Simulation summary

PBE+U run on Rb2VOF5 in Cmcm finished: maximum atom-resolved spin moment = 0.000 Bohr magnetons